First-principles data

formula  symmetry  case  method  theoretical Eg [eV]
Ti3InO  Pm-3m  -  MGGAC  0.00
Te2Se  P63mc  +3% strain applied along the [1-100] axis  HSE06+D3  0.63
CaPb3F8  Pm-3m  -  HSE06  5.80
ilmenite-type ZnGeO3  R-3  -  HSE06  4.37
Mg2CdZnO4  I-42m  biaxially strained by +1.6% in the (001) plane  PBE0-1/3  4.45
In2AlGaP3As  Cm  (010) in-plane biaxial strain of +1%, no out-of-plane cell relaxation  DD-r2SCANH  1.77
ZrTiSnS6  P3m1  -1% strain applied along the [11-20] axis  TPSSh  1.08
Li3Lu2ScTe6  P-31m  -  HSE06  1.51